## pristine monoclinic HfO<sub>2</sub>(001), Xe atom (bonded to Hf of the surface) of reacted XeF2 (split into Xe (on Hf) and 2 × F (on Hf)), surface coverage 0.95 nm⁻²
r2SCAN on r2SCAN+rVV10 geometries results
remark: the surface is metastable, as it has a lower form; other products may be lower
ground-state Bader charge of Xe: 0.05 e
q<sub>Bader</sub>(Xe) with the core hole (hole charge included): 0.95 e
extra electrons in the adsorbate's Bader volumes with the core hole relative to the ground state (overestimate of charge transfer): 0.12